DD-PBE0 on HSE06 geometries gives C on O's site next to Mg on Hf's site in monoclinic HfO2 [P21/c] (charge -1, spin 1/2, on the O site with 3 Hf at a mean 2.08 Å, about C1 symmetry, nucleus: O with 4 Hf at 2.11 to 2.28 Å, 2.54 Å from the atom with the most spin) (remark: this charge is never the stable one) a ¹⁷O isotropic hyperfine coupling constant of -15.8 MHz, an axial component of the ¹⁷O hyperfine tensor, (A∥ − A$_{iso}$)/2 of -4.53 MHz and a ∫(ρ↑ − ρ↓) dV over the atom's Voronoi cell of 0.034 electrons.
HSE06 predicts that the magnesium–tungsten complex ($\mathrm{Mg_{Hf}}$–$\mathrm{W_{Hf}}$) in ordered Hf$_{0.5}$Zr$_{0.5}$O$_2$ [Pc, #7] (polar orthorhombic phase, Hf and Zr in alternate (001) planes, charge +1, spin 1/2, about C1 symmetry, nucleus: O with 1 Mg at 2.10 Å, 1 Hf at 2.28 Å and 1 Zr at 2.28 Å, with the most spin) has a ¹⁷O isotropic hyperfine coupling constant of -48.3 MHz, an axial component of the ¹⁷O hyperfine tensor, (A∥ − A$_{iso}$)/2 of -129 MHz, a ¹⁷O NQCC of -14.9 MHz, an asymmetry parameter η of 0.03, a ∫(ρ↑ − ρ↓) dV over the atom's Voronoi cell of 0.877 electrons and a site-projected net spin of s character (PAW sphere) of 0.012 electrons.
DD-PBE0 on HSE06 geometries gives Mg on Ga's site next to interstitial Ga in β-Ga2O3 [C2/m] (charge +1, spin 1/2, on the Ga site with 6 O at a mean 2.00 Å, about C1 symmetry, nucleus: O with 4 Ga at 1.91 to 2.19 Å, 2.92 Å from the atom with the most spin) (remark: this charge is never the stable one) a ¹⁷O isotropic hyperfine coupling constant of -78.1 MHz, an axial component of the ¹⁷O hyperfine tensor, (A∥ − A$_{iso}$)/2 of -9.76 MHz, a ¹⁷O NQCC of -2.81 MHz and a ∫(ρ↑ − ρ↓) dV over the atom's Voronoi cell of 0.068 electrons.
PBEsol on HSE06 geometries gives a manganese substitutional on hafnium ($\mathrm{Mn_{Hf}}$) in HfSiO$_4$ [I4$_1$/amd, #141] (charge +2, spin 5/2, about Cs symmetry, nucleus: O with 1 Si at 1.64 Å and 1 Hf at 2.15 Å, 2.83 Å from the atom with the most spin, mean of 2 alike) a ¹⁷O isotropic hyperfine coupling constant of -7.16 MHz, an axial component of the ¹⁷O hyperfine tensor, (A∥ − A$_{iso}$)/2 of -15.7 MHz, a ¹⁷O NQCC of -6.87 MHz and a ∫(ρ↑ − ρ↓) dV over the atom's Voronoi cell of 0.504 electrons.
r2SCAN on HSE06 geometries gives C on O's site next to Ca on Al's site in α-Al2O3 [R-3c] (charge -1, spin 1, about C1 symmetry, nucleus: O with 3 Al at 1.81 to 1.98 Å and 1 Ca at 2.27 Å, 2.71 Å from the atom with the most spin) (remark: in a test radical the isotropic part was over 25% off the all-electron value) a ¹⁷O isotropic hyperfine coupling constant of -13.8 MHz and an axial component of the ¹⁷O hyperfine tensor, (A∥ − A$_{iso}$)/2 of -4.55 MHz.
DD-PBE0 on HSE06 geometries predicts that the tin–tin complex ($\mathrm{Sn_{Si}}$–$\mathrm{Sn_{Si}}$) in low quartz (SiO$_2$) (charge -1, spin 1/2, about C1 symmetry, nucleus: O with 2 Sn at 1.97 to 2.03 Å, with the most spin) (remark: a lower, rearranged state exists) has a ¹⁷O isotropic hyperfine coupling constant of -116 MHz, an axial component of the ¹⁷O hyperfine tensor, (A∥ − A$_{iso}$)/2 of -63.3 MHz, a ¹⁷O NQCC of 6.26 MHz and a ∫(ρ↑ − ρ↓) dV over the atom's Voronoi cell of 0.361 electrons.
HSE06 gives the fluorine–silicon complex ($\mathrm{F_{O}}$–$\mathrm{Si_{Zr}}$) in baddeleyite (ZrO$_2$) (charge 0, spin 1/2, on the O site with 4 Zr at a mean 2.21 Å, about C1 symmetry, nucleus: O with 3 Zr at 2.08 to 2.18 Å, 2.67 Å from the atom with the most spin) (remark: this charge is never the stable one) a ¹⁷O isotropic hyperfine coupling constant of -26.5 MHz, an axial component of the ¹⁷O hyperfine tensor, (A∥ − A$_{iso}$)/2 of -3.73 MHz, a ¹⁷O NQCC of 0.88 MHz, an asymmetry parameter η of 0.57, a ∫(ρ↑ − ρ↓) dV over the atom's Voronoi cell of 0.040 electrons and a site-projected net spin of s character (PAW sphere) of 0.003 electrons.
DD-PBE0 on HSE06 geometries gives a cobalt substitutional on tin ($\mathrm{Co_{Sn}}$) in rutile SnO$_2$ [P4$_2$/mnm, #136] (charge +1, spin 1, about C2v symmetry, nucleus: O with 1 Co at 1.81 Å and 2 Sn at 2.13 Å, 1.81 Å from the atom with the most spin) (remark: the ground state is unsure) a ¹⁷O isotropic hyperfine coupling constant of -0.13 MHz, an axial component of the ¹⁷O hyperfine tensor, (A∥ − A$_{iso}$)/2 of -10.0 MHz, a ¹⁷O NQCC of -7.35 MHz and a ∫(ρ↑ − ρ↓) dV over the atom's Voronoi cell of 0.030 electrons.